Computed values

When SrPdPt2Ga4 in R-3m is calculated with r2SCAN, the mean Bader effective charge QB of Sr is 1.39 e, the mean Bader effective charge QB of Pd is -0.43 e, the mean Bader effective charge QB of Pt is -1.23 e and the mean Bader effective charge QB of Ga is 0.37 e.